Calculated properties

| Compound | System | Functional | Remark | Result |
|---|---|---|---|---|
| uncovered (100) face of Si0.5Ge0.5, reconstructed into asymmetric dimers with primitive (2×2) periodicity | C atom (in C2H6Al; bonded to 3 H and Al, and to Si of the surface) of reacted AlMe3 (split into C2H6Al (on Ge and Si) and CH3 (on Si)), surface concentration Γ = 0.82 nm⁻² | HSE06 ΔSCF on r2SCAN+rVV10 geometries | not checked against measurements; one random arrangement of the alloy; other products may be lower | ΔE_B(C 1s) relative to gaseous Me3Al (reference C bound to 3 H and Al) 0.48 eV |
| Yb-substituted wurtzite GaN (8.33% cation-site substitution) | fully relaxed, single Ga44Yb4N48 SQS, single domain | HSE | not checked against measurements | piezoelectric stress coefficient e33 1.05 C m⁻²; piezoelectric stress coefficient e31 -0.47 C m⁻²; piezoelectric stress coefficient e15 -0.29 C m⁻²; e31,f -0.81 C m⁻² |
| gaseous SiF2(NMe2) | name: (dimethylamido)difluorosilicon | ωB97M-V without VV10//ωB97X-D3(BJ) | - | molecular dipole moment 2.87 D |
| (001)-stacked superlattice of perovskite-structured SrTiO3 and SrSnO3 | period of 1 + 1 cation layers, stress-free P1 structure, a ≤ b in pseudocubic notation | DFT-LDA | the same calculation in PBEsol on the r2SCAN+rVV10 structure missed its lab check; its symmetry isn't settled | optical dielectric constant along the a axis 5.14; ε_∞ along b 5.16; optical permittivity ε_∞ along c 5.02 |